DFT results

## clean cobalt (0001) surface, ordered monolayer of the alcohol C8H18O (R-OH → RO* + ½ H2, R = octyl), areal density 4.76 nm⁻², 1-molecule supercell
r2SCAN+rVV10 on rev-vdW-DF2 geometries results
remark: not checked against measurements
ΔE_rxn per molecule (vs uncoated surface + gas, negative if favourable): -1.42 eV
bare-surface work function Φ0: 5.11 eV

## clean copper (111) surface, ordered monolayer of the carboxylic acid C9H18O2 (R-COOH → RCOO* + ½ H2, R = octyl), areal density 5.21 nm⁻², 2-molecule supercell
r2SCAN+rVV10 on rev-vdW-DF2 geometries results
remark: not checked against measurements
ΔE_rxn per molecule (vs uncoated surface + gas, negative if favourable): -1.41 eV
bare-surface work function Φ0: 4.95 eV

## (1̄11) face of bare monoclinic HfO₂, ordered monolayer of the thiol C18H38S (R-SH → RS* + H*, R = octadecyl, H* on a surface anion), areal density 2.29 nm⁻², 1-molecule supercell
BEEF-vdW on rev-vdW-DF2 geometries results
remark: not checked against measurements
ΔE_rxn per molecule (vs uncoated surface + gas, negative if favourable): -2.28 eV

## α-Al₂O₃(0001) hydroxylated to 15.3 bridge-bonded OH per nm², ordered monolayer of the silanetriol C11H26O3Si (O-H* + R-Si(OH)3 → O-Si(OH)2R* + H2O, R = undecyl), areal density 3.41 nm⁻², 2-molecule supercell
BEEF-vdW on rev-vdW-DF2 geometries results
remark: not checked against measurements; the silanes aren't cross-linked
ΔE_rxn per molecule (vs uncoated surface + gas, negative if favourable): -0.68 eV